{"formula": "splitting of C2H5* into CH3* + CH2* on the mixed nickel/silicon-terminated NiSi(111) surface", "xc": "RPBE//rev-vdW-DF2", "activation energy from the adsorbed reactant [eV]": 2.30}
{"formula": "an adlayer of SiCl on Si-terminated IrSi(011) (axes b < a < c)", "case": "1.57 nm² cell", "xc": "RPBE//rev-vdW-DF2", "remark": "not checked against measurements; at best metastable in rev-vdW-DF2", "ΔEf per adsorbate at θ = 8.9 nm⁻² (ref. SiH4(g), HCl(g), H2(g)) [eV]": -0.88}
{"formula": "Ru", "sg": "P63/mmc, #194", "case": "(0001) cleavage with Li replacing Ru atoms at the fracture plane, Li areal density 3.95 nm⁻², i.e. 1 per 4 in-plane primitive cells, uncharged cell, interlayer spacing 2.13 Å at the cut", "xc": "PBEsol on rescaled r²SCAN geometries", "remark": "not checked against measurements", "energy per unit cross-sectional area to cleave into two relaxed surfaces [J m⁻²]": 5.25}
{"formula": "the gas-phase ion-pair formation e⁻ + TaCl4(SMe) → TaCl3(SMe)⁺ + Cl⁻ + e⁻", "xc": "ωB97M-V//ωB97X-D3(BJ)", "remark": "not checked against measurements", "thermochemical onset at 0 K [eV]": 6.96}
{"formula": "polar orthorhombic (Pca21) ZrO2 with Ca on 3.12% of the cation sites and compensating vacancies on 1.56% of the O sites", "case": "epitaxially strained to the (111) plane of the polar phase at +2% biaxial strain, in its own lowest-energy orientation, single Zr31CaO63 SQS", "xc": "r2SCAN", "remark": "not checked against measurements", "shortest cell edge in the pseudocubic setting [Å]": 5.118, "bpc (apc ≤ bpc ≤ cpc) [Å]": 5.146, "longest edge of the pseudocubic cell [Å]": 5.334}
{"formula": "CH3CH(O)CH2NC adsorbed on Ni-terminated δ-Ni2Si(100) (axes b < a < c)", "xc": "optB88-vdW//rev-vdW-DF2", "remark": "the same calculation in rev-vdW-DF2 missed its lab check", "energy of formation from CH4(g), NH3(g), H2O(g) and H2(g) [eV]": 3.69}
{"formula": "Ge-doped polar orthorhombic Hf0.5Zr0.5O2 (Pca2₁) with Ge on 6.25% of cation sites", "case": "(111) film, 0% biaxial strain, Hf15Zr15Ge2O64 SQS cell, single domain, axis 1 = long axis, axis 3 ∥ P (fluorite reference)", "xc": "r²SCAN+rVV10", "remark": "not checked against measurements", "elastic stiffness coefficient c11 (Voigt notation) [GPa]": 314, "elastic stiffness coefficient c22 (Voigt notation) [GPa]": 385, "elastic stiffness coefficient c33 (Voigt notation) [GPa]": 388, "elastic stiffness coefficient c23 (Voigt notation) [GPa]": 133, "elastic stiffness coefficient c13 (Voigt notation) [GPa]": 95, "elastic stiffness coefficient c12 (Voigt notation) [GPa]": 122}
{"formula": "adatom-reconstructed clean Ge(111)-2×2", "case": "reaction SiH2Cl2(g) → SiHCl2* + H* (dissociative adsorption; SiHCl2 goes to the Ge rest atom and H to the Ge adatom) at an adatom and the nearest rest atom (bare Ge and bare Ge), 1.66 nm² supercell", "xc": "r²SCAN+rVV10", "ZPE correction to the activation barrier, relative to the adsorbed state [eV]": -0.04, "ZPE correction to the transition state energy, referenced to the separated reactants [eV]": -0.03, "change in the pre-reaction adsorption energy on including ZPE [eV]": 0.01, "ZPE contribution to the overall reaction energy, from the separated reactants to the product [eV]": -0.03}
{"formula": "elementary step SiF2I* → SiF2* + I* on Si-terminated MoSi2(10-11) (hexagonal phase)", "xc": "optB88-vdW//rev-vdW-DF2", "remark": "the same calculation in rev-vdW-DF2 missed its lab check; the surface itself rearranges", "activation energy from the adsorbed reactant [eV]": 0.31}
{"formula": "outward hopping of C atoms at the NiAl(110) surface with Al/Ni termination", "case": "1.4 carbon atoms per square nanometer, reaching the best surface site from the best buried site no deeper than 2.15 Å", "xc": "BEEF-vdW + harmonic transition-state theory on rescaled rev-vdW-DF2 geometries and vibrations", "remark": "not checked against measurements", "common logarithm of the first-order rate constant (s⁻¹) at 200 °C": 12.7, "common logarithm of the first-order rate constant (s⁻¹) at 300 °C": 12.8, "common logarithm of the first-order rate constant (s⁻¹) at 400 °C": 12.8}
{"formula": "Sn at a Σ17(530)[001] STGB of bcc Mo", "case": "solute replacing Mo at 3.0 Å from the GB plane, coverage of 1 atom per 0.87 nm²", "xc": "r2SCAN", "remark": "this method missed its lab check", "segregation energy relative to a substitutional site in bulk Mo (negative = favorable segregation) [eV]": -0.60}
{"formula": "amorphous Ga2O3", "case": "Ga atom (bonded to 5 O; 2.79 Å from the defect) at interstitial H (charge +1; as a hydroxyl; nearest metals Ga at 2.5 Å, Ga at 2.7 Å, Ga at 2.8 Å, Ga at 2.8 Å and Ga at 2.8 Å)", "xc": "r2SCAN", "remark": "such values missed their lab check; a learned potential made the glass", "⁷¹Ga quadrupolar coupling constant C_Q [MHz]": -15.4, "η (EFG)": 0.23}